Computed values

## CdHg2Zn3O6 [Cm], biaxially strained by -3% in the (100) plane
LDA results
computed band gap: 0.0 eV

## AlTaO4 [Cmc21]
PBE results
computed band gap: 3.3 eV

## Ga4AlAs4Sb [Imm2]
PBE0 results
computed band gap: 1.4 eV

## zirconium(IV) silicate [I4_1md]
HSE06@PBE results
computed band gap: 5.1 eV
measured: ZrSiO4 (body-centred tetragonal, I41/amd): band gap = 6.5 eV (approximate)

## Ruddlesden–Popper Sr3Co2O5Cl2, biaxially strained by -1% in the (001) plane
PBEsol results
computed band gap: 0.0 eV

## Li3Ag [I4/mmm]
PBEsol results
computed band gap: 0.0 eV

## ScGaAl2N4 [Pm]
PBEsol results
computed band gap: 3.0 eV

## LaLuO2S [P3m1], biaxially strained by +0.75% in the (0001) plane
PBE0@PBE results
computed band gap: 4.7 eV

## WMo3Te8 [Imm2], +3.6% uniaxial strain along [001]
rev-vdW-DF2 results
computed band gap: 0.6 eV

## Si3C2Ge [Imm2]
PBE+D3(BJ) results
computed band gap: 0.0 eV

## InB2N3, 2D slab, uniaxially strained in-plane by +0.75%, normal to a shortest lattice vector
HSE06 results
computed band gap: 4.4 eV

## ZrWGe2 [Immm]
r2SCAN results
computed band gap: 0.0 eV

## Rb3TaNb2O9 [Cm]
HSE06@PBE results
computed band gap: 4.1 eV

## FeCo3B2 [Fmm2]
PBE results
computed band gap: 0.0 eV

## cadmium thiochromite thiospinel
HSE06 results
computed band gap: 1.8 eV
measured: optical gap = 1.6 eV (spinel, 298 K)

## Pb2TeSeO6 [Pm]
r2SCAN results
computed band gap: 2.8 eV